[HISS] GaNi3Te2, 2D sheet, 180°-twisted bilayer, Te-on-Te stacking: work function = 4.69 eV